monoclinic zirconia (space group P2₁/c), (Ta_Zr + Hᵢ) complex, charge 0, C1 symmetry
functional: HSE06 at r²SCAN's lattice
bond length r(H–Ta) in the defect centre: 1.737 Å